1. bare bixbyite In2O3(111), surface In atom (bonded to 5 O, and to O of the adsorbate; 1.3 Å below the adsorbate-free surface's top heavy atom; one of 2 alike) beside the adsorbed product of the step MoO2Cl2 → MoO2Cl* + Cl*, coverage 0.56 per nm²: PBEsol ΔSCF on r2SCAN+rVV10 geometries (remark: its lab check passed, but had no case like this; its calibration, in a metal, may not carry over; the product may have lower forms) indium 3d5/2 ionisation energy referred to the adsorbate-free surface's vacuum level after calibration against a single measured line 449.38 eV
2. OH-terminated amorphous InGaZnO4 (6.9 OH nm⁻²), surface In atom (bonded to 4 O, and to 2 F of the adsorbate; 1.2 Å below the adsorbate-free surface's top heavy atom) beside reacted ClF3 (split into ClF2O (with O from the slab, on In) and F (on In)), adsorption density 0.86 nm⁻²: r2SCAN ΔSCF on r2SCAN+rVV10 geometries (remark: its lab check passed, but had no case like this; one small patch, and a learned potential made the glass; the surface is metastable, as it has a lower form; its calibration, in a metal, may not carry over; other products may be lower) indium 3d5/2 ionisation energy referred to the adsorbate-free surface's vacuum level after calibration against a single measured line 449.30 eV